Computed values

DFT (r2SCAN) predicts that an O atom (bonded to 2 In and 1 Ga; 3.84 Å from the defect) at an O vacancy holding one H (charge +1; as H on metal; the missing O was bonded to 2 In and 2 Zn; nearest metals In at 1.9 Å, In at 2.4 Å, Zn at 2.8 Å, Zn at 2.8 Å and Zn at 3.0 Å) in amorphous phase of InGaZnO4 (270 K/ps quench) (remark: not checked against measurements; a learned potential made the glass; without the cell's charged background, about 0.2 eV higher per unit of positive charge; with the core hole its sign may differ) has an initial-state O 1s binding-energy shift (relative to its element's mean in the defect-free film) of 0.22 eV and an initial-state O 1s binding-energy shift (relative to the same atom without the defect) of 0.01 eV. DFT (r2SCAN) gives an O atom (bonded to 1 In and 2 Ga; 3.63 Å from the defect) at an O vacancy (charge +2; the missing O was bonded to 3 Ga; nearest metals Ga at 1.9 Å, Ga at 1.9 Å, Ga at 2.4 Å, Zn at 2.7 Å and Zn at 3.1 Å) in In-Ga-Zn oxide (amorphous, 1:3:2 metal atomic ratio) (remark: not checked against measurements; a learned potential made the glass; without the cell's charged background, about 0.2 eV higher per unit of positive charge; with the core hole its sign may differ) an initial-state O 1s binding-energy shift (relative to its element's mean in the defect-free film) of 0.06 eV and an initial-state O 1s binding-energy shift (relative to the same atom without the defect) of 0.14 eV.